Calculated properties

rev-vdW-DF2 gives WMo3S6Te2 in Imm2 (under biaxial strain of +1.5% in the (010) plane) (remark: doubtful: the gap is so narrow that the bands may be inverted) an electron effective mass m* of 0.52 m_0.
PET-MAD-S 1.6 (machine-learned potential) gives ZrTaSi2 in Pmc2_1 a V/N of 16.2 Å^3/atom.
rev-vdW-DF2 predicts that orthorhombic SiSe2 in Ibam (-1.5% biaxial strain in the (100) plane) has a frequency of the lowest Γ-point optical mode (negative values denote imaginary frequencies) of 54.14 cm^-1.
rVV10 gives CdPbSe2 in P4mm a near-Fermi-level density of states (DOS, window half-width ≈ 0.2 eV) of 0.181 states/eV per atom and an avg. Fermi velocity v_F of 5.239 10⁵ m/s.
r²SCAN gives AuAg9InSn in P4mm (+1% uniaxial strain along [001]) a V/N of 18.2 Å^3/atom.
GGA-PBEsol gives LiSbS2 in Pmmm (8 GPa) a V/N of 19.1 Å^3/atom.
MACE-MPA-0 (machine-learned potential) predicts that Sc3NiSi3 in C2/m (under biaxial strain of -4.5% in the (001) plane) has a V/N of 15.8 Å^3/atom.
r²SCAN predicts that InBPSb in R3m (1.5 GPa) has a frequency of the lowest Γ-point optical mode (negative values denote imaginary frequencies) of 67.08 cm^-1.
r²SCAN gives Ti4CrN5 in I4/m a ΔE_f of -1.73 eV atom⁻¹.
DFT-LDA predicts that MgZnPI in P3m1 (under biaxial strain of +0.8% in the (0001) plane) has a theoretical min. direct gap of 0.655 eV.
DFT-LDA gives MoReTe4 in P-6m2 a near-Fermi-level density of states (DOS, window half-width ≈ 0.2 eV) of 0.668 states/eV per atom, a spin polarisation of the electronic states near the Fermi level of 6.06 % and a largest local spin magnetic moment μ_spin of 0.145 Bohr magnetons.
GW (G₀W₀@PBE) predicts that 4H-SiC in P63mc (at 6 GPa) has a theoretical min. direct gap of 4.314 eV. Measurements on SiC (3C, F-43m) at ambient pressure find a smallest direct gap of 6.0 eV (298 K).